DFT results

monoclinic ZrO2 [P21/c], Cl on O's site next to F on O's site, charge +1, spin 1/2, on the O site with 3 Zr at a mean 2.09 Å and the O site with 3 Zr at a mean 2.09 Å, about C1 symmetry, nucleus: Zr with 7 O at 2.05 to 2.26 Å, 3.23 Å from the atom with the most spin by HSE06 (remark: hardly checked against measurements for such a metal; much of the isotropic part may be the PAW potential's error; the isotropic part is numerically unsure by about 3 MHz; the orbital term is left out, and may be large; the isotropic part lacks core polarization) → smallest-magnitude principal value of the ⁹¹Zr hyperfine tensor 3.04 MHz, A(⁹¹Zr) principal value (middle in magnitude) 4.78 MHz, ⁹¹Zr principal hyperfine coupling constant of largest magnitude 6.35 MHz
ordered Hf0.5Zr0.5O2 [Pc], hydrogen interstitial defect complexed with aluminum on the zirconium site, polar orthorhombic phase, Hf and Zr in alternate (001) planes, charge +1, spin 1/2, about C1 symmetry, nucleus: Zr with 7 O at 2.04 to 2.25 Å, 2.04 Å from the atom with the most spin by HSE06 (remark: a lower, rearranged state exists; the isotropic part is numerically unsure by about 3 MHz; the isotropic part lacks core polarization) → smallest-magnitude principal value of the ⁹¹Zr hyperfine tensor 13.1 MHz, A(⁹¹Zr) principal value (middle in magnitude) 14.0 MHz, ⁹¹Zr principal hyperfine coupling constant of largest magnitude 15.5 MHz
zircon-type ZrSiO4, silicon–oxygen divacancy, charge -3, spin 1/2, about Cs symmetry, nucleus: Zr with 7 O at 2.00 to 2.36 Å, 3.71 Å from the atom with the most spin by HSE06 (remark: hardly checked against measurements for such a metal; much of the isotropic part may be the PAW potential's error; the isotropic part is numerically unsure by about 3 MHz; the orbital term is left out, and may be large; the isotropic part lacks core polarization) → smallest-magnitude principal value of the ⁹¹Zr hyperfine tensor -12.0 MHz, A(⁹¹Zr) principal value (middle in magnitude) -17.4 MHz, ⁹¹Zr principal hyperfine coupling constant of largest magnitude -37.9 MHz